Simulation summary

When gaseous RuH(hfac)(CO)2⁻ (doublet, anion of: dicarbonyl(hexafluoroacetylacetonato)hydridoruthenium) is calculated with ωB97X-D3(BJ), the largest C-Ru-O angle is 175 degrees, the H-Ru-O angle is 100 degrees and the O-Ru-O angle is 89 degrees.